DFT results

a short-circuited metal-ferroelectric-metal capacitor with (001)-oriented Pca21 Hf0.5Zr0.5O2 and ZrN(110) electrodes (8 cation planes thick, ordered alloy, rock-salt ZrN strained to fit the film, abrupt single-domain model, polarization counted from cubic fluorite, at the interface that the polarization points away from) was studied in r²SCAN+rVV10 (remark: not checked against measurements; the electrode is strained by up to 6.4%; an electrode reconstructed; the film reconstructed here), where its areal density of contacts from the film's Zr to the electrode's N equals 2.5 per nm², its shortest length of contacts from the film's Zr to the electrode's N equals 2.06 Å, its mean length of contacts from the film's Zr to the electrode's N equals 2.17 Å, its areal density of contacts from the film's O to the electrode's Zr equals 15.1 per nm², its shortest length of contacts from the film's O to the electrode's Zr equals 2.09 Å and its mean length of contacts from the film's O to the electrode's Zr equals 2.18 Å.